monoclinic Hf1 Se2 Te2 Ti1 (space group P2/m, no. 10) (+1% uniaxial strain along [010]) was studied in r2SCAN+D3(BJ), where its electronic density of states near the Fermi level (within about 0.2 eV) equals 0.213 states/eV per atom, its strain energy per atom equals 0.338 meV atom⁻¹ and its uniaxial stress (+ tensile, − compressive) equals 0.606 GPa.

Within rVV10, monoclinic S4 Se2 Sn2 Zr1 (space group Cm, no. 8) is found to have a K$_{0}$ of 34 GPa.

Within r2SCAN, beta-barium fluorozirconate (-1.5% biaxial strain in the (001) plane) (remark: without LO-TO splitting) is found to have a highest Γ-point phonon frequency of 561 1/cm.

Within r2SCAN+rVV10, trigonal Al2 Lu1 Mg1 Pt2 (space group P$\bar{3}$m1, no. 164) is found to have an electronic density of states near the Fermi level (within about 0.2 eV) of 0.407 states/eV per atom.

Within PBEsol, orthorhombic indium(II) sulfide (InS) (space group Pnnm, no. 58) (+0.5% biaxial strain in the (100) plane) is found to have a strain energy per atom of 0.221 meV atom⁻¹ and a mean in-plane normal stress in the tension-positive convention of 0.309 GPa.

Within r2SCAN, tetragonal Ag1 Al7 (space group P4/mmm, no. 123) (remark: doubtful) is found to have an electronic density of states near the Fermi level (within about 0.2 eV) of 0.347 states/eV per atom.

Within B3LYP, SiGe (space group P3m1) (at 3 GPa) is found to have a calculated smallest direct gap of 1.863 eV.

MgAg2Al2 (space group C2/m) (+3.6% biaxial strain in the (001) plane) was studied in HSE06, where its electronic density of states near the Fermi level (within about 0.2 eV) equals 0.197 states/eV per atom and its mean in-plane normal stress in the tension-positive convention equals 4.219 GPa.

Within HSE06, hexagonal Al1 Au1 Nb1 (space group P$\bar{6}$m2, no. 187) is found to have a mean atomic volume of 16.8 Å^3/atom.

In3GaAsPSb2 (space group Cm) was studied in PBEsol, where its mean atomic volume equals 29.0 Å^3/atom.

Within HSE06, In4NSbAs2 (space group Pm) is found to have a mean atomic volume of 26.0 Å^3/atom.

Within PBEsol, MgSe2 (space group Pnnm) is found to have a θ$_{D}$ from elastic constants of 267.0 K.

Within PET-OMat-S+D3(BJ) (machine-learned potential), chalcopyrite zinc tin diarsenide is found to have a directionally averaged lattice thermal conductivity κ$_{L}$ at 300 K of 14.05 W/mK, a κ$_{L}$ (⊥ c, 300 K) of 13.99 W/mK, a c-axis component of the lattice thermal conductivity tensor at 300 K of 14.17 W/mK and a direction-averaged lattice contribution to the thermal conductivity at 300 K with every element isotopically pure of 14.41 W/mK. In the lab, it shows a thermal conductivity of 7.4 W/(m K) (298 K) and a thermal conductivity of 15 W/(m K) (chalcopyrite, 300 K).

Within Stillinger-Weber (force field), tetragonal Hg1 Se2 Zn1 (space group P$\bar{4}$m2, no. 115) (at 4.5 GPa) is found to have a mean atomic volume of 23.6 Å^3/atom.

cubic P3 Sc4 Se1 (space group Pm$\bar{3}$m, no. 221) was studied in r2SCAN, where its electronic density of states near the Fermi level (within about 0.2 eV) equals 0.202 states/eV per atom.

Within PBEsol, Cs2Au2ZrS3Se (space group P1) is found to have a D$_{calc}$ of 6.131 g/cm3, a mean NN distance of 2.705 Å, a lattice parameter a of 6.017 Å, a cell parameter along the b axis of 6.020 Å, a cell length c of 7.545 Å and a ⟨d⟩ from the Au site to its 4 NNs of 2.560 Å.